{"compound": "CoRhMnTi", "space_group": "F-43m, No. 216", "method": "LDA", "remark": "doubtful: it includes the strain energy of another functional's geometry", "formation energy [eV/atom]": -0.3}
{"compound": "Ag8Rh", "space_group": "I4/mmm, No. 139", "method": "r2SCAN", "formation energy [eV/atom]": 0.1}
{"compound": "Ga3AlNi4Ca2", "space_group": "C222, No. 21", "method": "PBEsol", "formation energy [eV/atom]": -0.4}
{"compound": "Ga6Te5Se", "space_group": "Cm, No. 8", "system": "free-standing 2D crystal, 1L", "method": "MACE-MPA-0+D3(BJ) (machine-learned potential)", "formation energy [eV/atom]": -0.3}
{"compound": "Ga3AlHf8N4", "space_group": "R-3m, No. 166", "method": "SCAN+rVV10", "remark": "doubtful: it includes the strain energy of another functional's geometry", "formation energy [eV/atom]": -1.2}
{"compound": "Hf4VS8Se2", "space_group": "Cm", "system": "sheet, 1 layer", "method": "HSE06+D3(BJ)", "remark": "doubtful: it includes the strain energy of another functional's geometry", "formation energy [eV/atom]": -1.5}
{"compound": "Sr3BaSeTe3", "space_group": "Amm2, No. 38", "method": "HSE06", "formation energy [eV/atom]": -2.0}
{"compound": "PdTi2Si2", "space_group": "P4/mbm, No. 127", "method": "optB88-vdW", "remark": "doubtful: it includes the strain energy of another functional's geometry", "formation energy [eV/atom]": -0.7}
{"compound": "AgBSe2", "space_group": "P-1, No. 2", "method": "PBEsol+D3(BJ)", "remark": "doubtful: it includes the strain energy of another functional's geometry", "formation energy [eV/atom]": 0.1}
{"compound": "Mg4Sr", "space_group": "I4/m, No. 87", "method": "PET-OMAD-S (machine-learned potential)", "formation energy [eV/atom]": 0.0}
{"compound": "Hf5TaFe4", "space_group": "P4/mmm", "method": "PET-OMat-S (machine-learned potential)", "formation energy [eV/atom]": -0.2}
{"compound": "Sr3IrN3", "space_group": "P63/m", "method": "r²SCAN+D3(BJ)", "formation energy [eV/atom]": -0.7}
{"compound": "Cd5SSeTe3", "space_group": "R3m", "method": "PET-OMat-S (machine-learned potential)", "formation energy [eV/atom]": -0.5}
{"compound": "SnCa3", "space_group": "P63/m, No. 176", "method": "PBEsol+D3(BJ)", "remark": "doubtful: it includes the strain energy of another functional's geometry", "formation energy [eV/atom]": -0.5}
{"compound": "NbTaSr3O8", "space_group": "R3m, No. 160", "method": "SevenNet-0 (machine-learned potential)", "formation energy [eV/atom]": -2.9}
{"compound": "InPtSr", "space_group": "Pnma, No. 62", "method": "PBEsol", "formation energy [eV/atom]": -0.8}
{"compound": "AuKS3", "space_group": "C2/c, No. 15", "method": "PBEsol", "formation energy [eV/atom]": -0.5}
{"compound": "InHf3", "space_group": "P63/mmc, No. 194", "method": "SCAN", "formation energy [eV/atom]": -0.2}
{"compound": "FeSc3C4", "space_group": "Immm, No. 71", "method": "r²SCAN+rVV10", "formation energy [eV/atom]": -0.6}
{"compound": "Mo2TaSi4", "space_group": "Amm2, No. 38", "method": "LDA", "remark": "doubtful: it includes the strain energy of another functional's geometry", "formation energy [eV/atom]": -0.5}
{"compound": "SnMg2SiP4", "space_group": "I-4, No. 82", "method": "HSE06", "formation energy [eV/atom]": -0.4}
{"compound": "ZnWO4", "space_group": "I41/a", "method": "HSE06", "formation energy [eV/atom]": -1.8, "measured": "ZnWO4 (P2/c): formation enthalpy = -1235 kJ/mol (298 K)"}
{"compound": "half-Heusler IrTiAs", "method": "PBEsol", "formation energy [eV/atom]": -0.8}
{"compound": "NbTi2C", "space_group": "C2/m, No. 12", "method": "PBEsol", "formation energy [eV/atom]": -0.5}
{"compound": "Bi2Ti6N", "space_group": "P-3m1, No. 164", "method": "r²SCAN+rVV10+SOC", "formation energy [eV/atom]": -0.6}
{"compound": "PdSr3Ba", "space_group": "I4mm, No. 107", "method": "r2SCAN", "formation energy [eV/atom]": -0.3}
{"compound": "InGa4AlAs5N", "space_group": "P3", "method": "PET-MAD-S 1.6 (machine-learned potential)", "formation energy [eV/atom]": -0.4}
{"compound": "BiGa2Ir4Nb4Sb", "space_group": "I-4, No. 82", "method": "MACE-MPA-0+D3(BJ) (machine-learned potential)", "formation energy [eV/atom]": -0.3}
{"compound": "BaMgZn2", "space_group": "R-3m", "method": "HSE06", "formation energy [eV/atom]": -0.1}
{"compound": "NbVO4", "space_group": "I41/a, No. 88", "method": "r²SCAN+D3(BJ)-ATM", "formation energy [eV/atom]": -2.7}
{"compound": "ScGa3Al3N7", "space_group": "R3m", "method": "MACE-MPA-0 (machine-learned potential)", "formation energy [eV/atom]": -0.8}
{"compound": "Ru4Ca4B3C", "space_group": "I4mm, No. 107", "method": "PET-MAD-S 1.6 (machine-learned potential)", "formation energy [eV/atom]": -0.3}